Computed values

* ordered Zr₀.₂₅Ti₁.₇₅N in Cm: PET-OMat-S (machine-learned potential) lowest zone-centre optic mode frequency (negative when imaginary) 104.0 cm-1
* Nb₆PtAl in Pm3̄: MACE-MPA-0 (machine-learned potential) (remark: without LO-TO splitting) ω_max(Γ) 228 cm-1
* fluorite-type cobalt disilicide: LDA E_form -0.6 eV atom⁻¹ [experiment: formation enthalpy = -102.8 kJ/mol]
* Zr₃Nb₂WN₆ in Cmmm: PBEsol calculated density 9.147 g/cm3, mean nearest-neighbour distance 2.213 Å, cell parameter a 4.439 Å, unit cell dimension b 13.34 Å, unit-cell edge length c 4.459 Å, mean Zr-site bond distance (CN = 6) 2.224 Å
* TlInV₂O₆ in R3̄, ordered R3̄ structure with 0% unlike-atom pairs: PBE0 (remark: doubtful: it includes the strain energy of another functional's geometry) energy relative to the ordered R3 structure 18.44 meV/atom
* TaVSe₅ in Cmmm: PBEsol V/N 36 Å³ per atom
* ordered Sn₀.₂Si₀.₈ in Cm, under biaxial strain of +1% in the (010) plane: MACE-MPA-0 (machine-learned potential) V/N 23 Å³ per atom
* Hg5Se2Te3 in I-4m2: PBE C44 18.40 GPa, Poisson's ratio (Hill) 0.344, longitudinal wave velocity of the polycrystalline aggregate 2.695 km s⁻¹, vt (polycrystal) 1.313 km s⁻¹, Debye temperature from elastic wave velocities 135.0 K